Calculated properties

r²SCAN gives MoIrRh3Ni3 [No. 115] a N(E) within ~0.4 eV of EF of 1.370 states/eV per atom.